Simulation summary

gaseous GaF3(PMe3), name: trifluoro(trimethylphosphine)gallium by binary-encounter-Bethe (BEB) theory on G0W0 levels//ωB97X-D3(BJ) (remark: not checked against measurements) → total electron-impact ionization cross section Q_ion(12 eV) 0.0751 Å², total electron-impact ionization cross section Q_ion(15 eV) 0.886 Å², total electron-impact ionization cross section Q_ion(20 eV) 4.43 Å², total electron-impact ionization cross section Q_ion(30 eV) 10.4 Å², total electron-impact ionization cross section Q_ion(50 eV) 16.1 Å², total electron-impact ionization cross section Q_ion(70 eV) 17.8 Å²
gaseous CCl4, name: carbon tetrachloride by binary-encounter-Bethe (BEB) theory on G0W0 levels//ωB97X-D3(BJ) (remark: not checked against measurements) → total electron-impact ionization cross section Q_ion(12 eV) 0.0781 Å², total electron-impact ionization cross section Q_ion(15 eV) 1.82 Å², total electron-impact ionization cross section Q_ion(20 eV) 5.31 Å², total electron-impact ionization cross section Q_ion(30 eV) 10.3 Å², total electron-impact ionization cross section Q_ion(50 eV) 14.3 Å², total electron-impact ionization cross section Q_ion(70 eV) 15.0 Å²
gaseous AlCl3(AsH3), name: (arsine)trichloroaluminium by binary-encounter-Bethe (BEB) theory on G0W0 levels//ωB97X-D3(BJ) (remark: not checked against measurements) → total electron-impact ionization cross section Q_ion(12 eV) 0.224 Å², total electron-impact ionization cross section Q_ion(15 eV) 2.64 Å², total electron-impact ionization cross section Q_ion(20 eV) 7.39 Å², total electron-impact ionization cross section Q_ion(30 eV) 13.4 Å², total electron-impact ionization cross section Q_ion(50 eV) 17.6 Å², total electron-impact ionization cross section Q_ion(70 eV) 18.0 Å²
gaseous InCl3(CO), name: carbonyltrichloroindium by binary-encounter-Bethe (BEB) theory on Hartree-Fock orbitals with an ωB97M-V threshold (remark: not checked against measurements) → total electron-impact ionization cross section Q_ion(12 eV) 0.0840 Å²